Simulation summary

Within r2SCAN meta-GGA, a Si dangling bond (backed by three Si, a centre of the Pb family) with added O near the interface of SiO2 on Si0.75Ge0.25(110) pseudomorphic to Si (at a depth of 0.8 Å in the Si0.75Ge0.25 from interface 2) (remark: one site in one model; a lower structure may be missing; the passivant also bonds to other atoms; the defect moves or rebonds away from this site; the same calculation in HSE06 missed its lab check) is found to have an ε(+1/0) − E_VBM, Si0.75Ge0.25 of 0.06 eV.